Computed values

MgZrRh2 [Fm-3m], (110) surface | r²SCAN | E_surf: 1.89 J m-2
Be3ReWSi(10-10) surface [P63mc, No. 186] | r²SCAN | work function: 4.98 eV
ZnMg2O3 [P-3m1, No. 164] | derived from a search for surface states (r²SCAN) | surface-to-bulk band gap ratio (semilocal DFT): 86 %
BiTa2Ti(001) surface [P4/nmm, No. 129] | r²SCAN | r2SCAN E_ads(H2O, molecular): -0.11 eV
RuBaO4 [Pnma, No. 62] | r²SCAN | maximum atomic magnetic moment μ_max: 0.79 μ_B | saturation magnetic polarisation J_s: 0.00 T | ferromagnetic stabilization energy relative to the lowest competing magnetic order: -12 meV per magnetic atom
Nb4NaC2N3 [R-3m, No. 166] | r²SCAN | magnetic moment: 0.00 Bohr magnetons per atom
PdMnTeO6(11-20) surface [P312, No. 149], on: cation | r²SCAN+U | ΔE_ads(NH3) at a metal/metalloid cation site: -1.66 eV
GaEu3O [Pm-3m, No. 221] | r²SCAN (remark: the magnetic order is undecided) | magnetic moment: 4.29 Bohr magnetons per atom